First-principles data

formula  method  energy relative to quartz [kJ/mol per T]
CFI-type SiO2 at 380 K and 3 bar  PBE-D3(BJ)  9.08